First-principles data

When the etch step (*P)2(*PBr)GaBr → the surface without it + GaBr(g) (GaBr leaving; once the site has reacted with 1 Br2) on pristine GaP(110) surface (1.25 nm² slab cell) is calculated with RPBE//r2SCAN+rVV10 (remark: not checked against measurements; it's only for a move to another site), the reaction energy with the adsorbed products as the final state is 1.17 eV.

We ran r2SCAN on HSE06 geometries on lanthanum-site zirconium in hexagonal lanthanum(III) oxide (space group P-3m1, no. 164) (charge 0, spin 1/2, about Cs symmetry, nucleus: La with 7 O at 2.37 to 2.78 Å, 3.53 Å from the atom with the most spin, mean of 2 alike) (remark: hardly checked against measurements for such a metal; this charge is never the stable one; the isotropic part lacks core polarization) and found that its isotropic hyperfine constant a_iso of ¹³⁹La is -11.9 MHz and its ¹³⁹La dipolar hyperfine term A_dip (A∥ = A_iso + 2A_dip) is 1.14 MHz.

We ran BEEF-vdW on rev-vdW-DF2 geometries on an ordered monolayer of the carboxylic acid C8H8O2 (R-COOH → RCOO* + ½ H2, R = benzyl) on bare Cu(111) (remark: this kind of calculation missed its lab check) and found that its packing density with the lowest energy per molecule among 3.64, 4.55 and 5.21 is 4.55 molecules/nm².

We ran rev-vdW-DF2//r2SCAN+rVV10 on the reaction Mg (adatom) + Al (top layer) → Mg (top layer) + Al (adatom) (incorporation of an adatom) on clean AlAs(110) surface (in-plane supercell area 1.36 nm²) (remark: not checked against measurements) and found that its incorporation energy (negative if favorable) is -0.20 eV.

When a substitutional indium dopant in cubic diamond (carbon) (+1 charge state, spin-1, near-C_3v symmetry) is calculated with r2SCAN on HSE06 geometries, the spin population summed over all C atoms is 1.87 electrons and the spin population summed over all In atoms is 0.13 electrons.

When Ga diffusing along the Σ11 (113)[1-10] STGB of fcc Ir is calculated with GGA-PBEsol (remark: the same calculation in r2SCAN missed its lab check), the activation energy for migration of the Ga–vacancy pair on Ir sites along [1-10] is 1.49 eV and the activation energy for migration of the Ga–vacancy pair on Ir sites along [33-2] is 2.67 eV.

When the reaction SiH3N(CH3)2* → SiH2N(CH3)2* + H* on Si-terminated PtSi(011) (axes b < a < c) precovered with 5.1 F per nm² (1.58 nm² cell) is calculated with harmonic transition-state theory on r2SCAN+rVV10//rev-vdW-DF2 (remark: the same calculation in rev-vdW-DF2 missed its lab check on clean surfaces' barriers; the surface itself rearranges; the layer rearranges into a higher form than its reference, and a lower one may exist; any barrier to entering the layer is left out; DFT didn't follow the whole path; may be too fast, as any rise to the separated fragments isn't counted), the log10 γ (reaction probability per gas-phase collision with the surface, no blocking by the layer, 300 °C) is -3.2.

When oxygen-site nitrogen paired with hafnium-site silicon in ordered Hf0.5Zr0.5O2 (space group Pc, no. 7) (polar orthorhombic phase, Hf and Zr in alternate (001) planes, charge +2, spin 1/2, on the O site with 2 Hf and 2 Zr at a mean 2.19 Å, about C1 symmetry, nucleus: Si with 3 O at 1.64 to 1.66 Å and 1 N at 1.81 Å, part of the defect, 1.81 Å from the atom with the most spin) is calculated with r2SCAN on HSE06 geometries, the spin density integrated over the atom's Voronoi cell is -0.003 electrons.

When layered hexagonal phase of AlN containing zinc at 8.33% and zirconium at 8.33% of the cation sites, constrained to stay flat (εxx = εyy = +3% referred to the wurtzite phase's (0001) plane, one SQS realization, Al40Zn4Zr4N48) is calculated with LDA (remark: not checked against measurements), the cell parameter a is 3.241 Å and the unit-cell edge c is 4.335 Å.

We ran CCSD(T)//ωB97X-D3(BJ) on the gas-phase dissociative ionization e⁻ + InMe2(SiCl3) → InMe(SiCl3) + CH3⁺ + 2 e⁻ (remark: not checked against measurements) and found that its minimum energy thermochemically required for the reaction at 0 K is 12.50 eV.

We ran r²SCAN on an O atom (bonded to 1 In and 2 Ga; 3.37 Å from the defect) at an O vacancy (charge +2; the missing O was bonded to 1 In and 2 Ga; nearest metals Ga at 2.5 Å, In at 2.7 Å, In at 3.4 Å, Ga at 3.6 Å and Ga at 3.7 Å) in amorphous In-Ga oxide (In:Ga = 1:5) (remark: such values missed their lab check; a learned potential made the glass; includes a lasting rearrangement of the glass) and found that its nuclear quadrupole coupling constant C_Q of ¹⁷O is 5.27 MHz and its asymmetry parameter η of the electric field gradient tensor is 0.48.

We ran GGA-PBEsol on hexagonal cobalt metal (space group P6_3/mmc, no. 194) (strained along the (0001) plane normal, no lateral cell relaxation) (remark: past the first instability in PBEsol) and found that its interatomic distance for the most elongated Co–Co neighbor pair under 30% tensile strain is 2.944 Å.